DFT results

- electron-induced cleavage of a free InF(NH₂) molecule into neutral InF, the NH₂⁺ fragment ion and 2 outgoing electrons: ωB97M-V//ωB97X-D3(BJ) (remark: not checked against measurements) thermodynamic threshold (T = 0 K) 11.93 eV
- dissociative electron ionisation of an isolated MoS₂ molecule giving neutral MoS, S⁺ and 2 outgoing electrons: PBE0-D3(BJ)//ωB97X-D3(BJ) (remark: not checked against measurements) thermodynamic threshold (T = 0 K) 14.92 eV
- dissociation of gas-phase NH₂I on electron capture into neutral H and a loose fragment complex of overall formula NHI⁻: ωB97M-V//ωB97X-D3(BJ) (remark: not checked against measurements; a ground state's spin is unsure) thermodynamic threshold (T = 0 K) 2.41 eV
- gas-phase DI channel e⁻ + LaOBr → 2e⁻ + LaBr⁺ + O: r²SCAN-D4//ωB97X-D3(BJ) (remark: not checked against measurements) thermodynamic threshold (T = 0 K) 13.39 eV
- gas-phase DI channel e⁻ + CuHF → 2e⁻ + CuF⁺ + H: CCSD(T)//ωB97X-D3(BJ) (remark: not checked against measurements) thermodynamic threshold (T = 0 K) 12.35 eV
- the gas-phase dissociative ionization e⁻ + TaEtCl2 → TaCl2 + C2H5⁺ + 2 e⁻: CCSD(T)//ωB97X-D3(BJ) (remark: not checked against measurements; a ground state's spin is unsure) thermodynamic threshold (T = 0 K) 10.91 eV
- reaction CoF₂Cl(g) + e⁻ → CoFCl(g) + F⁻(g): B2GP-PLYP-D3(BJ)//ωB97X-D3(BJ) (remark: not checked against measurements) thermodynamic threshold (T = 0 K) -0.59 eV
- gas-phase dissociative electron attachment e⁻ + AlCp → Al + Cp⁻: CCSD(T)//ωB97X-D3(BJ) (remark: not checked against measurements) thermodynamic threshold (T = 0 K) 2.20 eV
- gas-phase dissociative ionization e⁻ + Ir(hfac)(C2H4) → Ir(C2H4)⁺ + hfac + 2 e⁻, hfac: hexafluoroacetylacetonato: r²SCAN-D4//ωB97X-D3(BJ) (remark: not checked against measurements) thermodynamic threshold (T = 0 K) 11.68 eV
- gas-phase dissociative electron attachment e⁻ + Al(OMe)2 → Al(OMe) + OCH3⁻: r²SCAN-D4//ωB97X-D3(BJ) (remark: not checked against measurements) thermodynamic threshold (T = 0 K) 1.40 eV
- gas-phase dissociative ionization e⁻ + Si(OH)(OEt)2 → Si(OEt)2 + OH⁺ + 2 e⁻: PBE0-D3(BJ)//ωB97X-D3(BJ) (remark: not checked against measurements) thermodynamic threshold (T = 0 K) 16.35 eV
- gas-phase ion-pair formation e⁻ + BEt → B⁻ + C2H5⁺ + e⁻: r²SCAN-D4//ωB97X-D3(BJ) (remark: not checked against measurements) thermodynamic threshold (T = 0 K) 11.20 eV
- gas-phase dissociative ionization e⁻ + Co(C2Me2)(CO)(NO) → Co(C2Me2)(CO)⁺ + NO + 2 e⁻, C2Me2: 2-butyne: PBE0-D3(BJ)//ωB97X-D3(BJ) (remark: not checked against measurements) thermodynamic threshold (T = 0 K) 8.22 eV
- gas-phase dissociative electron attachment e⁻ + AlH(SiMe3) → Al(SiMe3) + H⁻: ωB97M-V//ωB97X-D3(BJ) (remark: not checked against measurements) thermodynamic threshold (T = 0 K) 1.46 eV
- gas-phase dissociative ionization e⁻ + SiCl2(NMe2) → SiCl2⁺ + NMe2 + 2 e⁻: CCSD(T)//ωB97X-D3(BJ) (remark: not checked against measurements) thermodynamic threshold (T = 0 K) 11.91 eV
- the gas-phase dissociative ionization e⁻ + MoCl(OH) → Mo(OH)⁺ + Cl + 2 e⁻: r²SCAN-D4//ωB97X-D3(BJ) (remark: not checked against measurements) thermodynamic threshold (T = 0 K) 11.99 eV
- production of NH₂⁻ plus SiCl₃ by dissociative attachment of a free electron to vapor-phase SiCl₃(NH₂): CCSD(T)//ωB97X-D3(BJ) (remark: not checked against measurements) thermodynamic threshold (T = 0 K) 3.99 eV
- gas-phase ion-pair formation e⁻ + Ge(O)Me → GeMe⁺ + O⁻ + e⁻: r²SCAN-D4//ωB97X-D3(BJ) (remark: not checked against measurements) thermodynamic threshold (T = 0 K) 10.51 eV
- gas-phase dissociative ionization e⁻ + TiCl3(StBu) → TiCl2(StBu) + Cl⁺ + 2 e⁻: r²SCAN-D4//ωB97X-D3(BJ) (remark: not checked against measurements) thermodynamic threshold (T = 0 K) 17.31 eV
- the gas-phase dissociative ionization e⁻ + SiHEt2 → SiHEt⁺ + C2H5 + 2 e⁻: CCSD(T)//ωB97X-D3(BJ) (remark: not checked against measurements) thermodynamic threshold (T = 0 K) 10.68 eV
- electron-impact ion-pair formation from gas-phase CoOI giving CoO⁺ and I⁻: r²SCAN-D4//ωB97X-D3(BJ) (remark: not checked against measurements) thermodynamic threshold (T = 0 K) 8.68 eV
- the gas-phase dissociative electron attachment e⁻ + IrCp(CO)(CNMe) → IrCp(CO)⁻ + CNMe, CNMe: methyl isocyanide: ωB97M-V//ωB97X-D3(BJ) (remark: not checked against measurements) thermodynamic threshold (T = 0 K) 1.32 eV
- reaction HfOF(g) + e⁻ → HfF(g) + O⁻(g): CCSD(T)//ωB97X-D3(BJ) (remark: not checked against measurements) thermodynamic threshold (T = 0 K) 5.81 eV
- production of SiH₃⁻ plus YCl₂ by dissociative attachment of a free electron to vapor-phase Y(SiH₃)Cl₂: CCSD(T)//ωB97X-D3(BJ) (remark: not checked against measurements) thermodynamic threshold (T = 0 K) 1.10 eV
- gas-phase ion-pair formation e⁻ + CF3CH=CF2 → CF2=CH⁻ + CF3⁺ + e⁻, parent molecule: 1,1,3,3,3-pentafluoropropene: CCSD(T)//ωB97X-D3(BJ) (remark: not checked against measurements) thermodynamic threshold (T = 0 K) 11.88 eV
- reaction SnCl₂I₂(g) + e⁻ → SnClI₂(g) + Cl⁻(g): B2GP-PLYP-D3(BJ)//ωB97X-D3(BJ) (remark: not checked against measurements) thermodynamic threshold (T = 0 K) -0.14 eV
- the gas-phase ion-pair formation e⁻ + InMe2 → InMe⁺ + CH3⁻ + e⁻: ωB97M-V//ωB97X-D3(BJ) (remark: not checked against measurements) thermodynamic threshold (T = 0 K) 8.47 eV
- the gas-phase ion-pair formation e⁻ + Al(vinyl)Cl2 → AlCl2⁻ + C2H3⁺ + e⁻: r²SCAN-D4//ωB97X-D3(BJ) (remark: not checked against measurements) thermodynamic threshold (T = 0 K) 10.29 eV
- the gas-phase dissociative electron attachment e⁻ + MeOH → CH3 + OH⁻, parent molecule: methanol: B2GP-PLYP-D3(BJ)//ωB97X-D3(BJ) (remark: not checked against measurements) thermodynamic threshold (T = 0 K) 2.05 eV
- gas-phase DI channel e⁻ + GaH₂(NH₂) → 2e⁻ + GaH(NH₂)⁺ + H: PBE0-D3(BJ)//ωB97X-D3(BJ) (remark: not checked against measurements) thermodynamic threshold (T = 0 K) 10.15 eV
- gas-phase dissociative ionization e⁻ + SiHMeCl → SiMeCl + H⁺ + 2 e⁻: B2GP-PLYP-D3(BJ)//ωB97X-D3(BJ) (remark: not checked against measurements) thermodynamic threshold (T = 0 K) 16.01 eV
- electron-impact ion-pair formation from gas-phase AsHF giving AsH⁺ and F⁻: r²SCAN-D4//ωB97X-D3(BJ) (remark: not checked against measurements) thermodynamic threshold (T = 0 K) 10.74 eV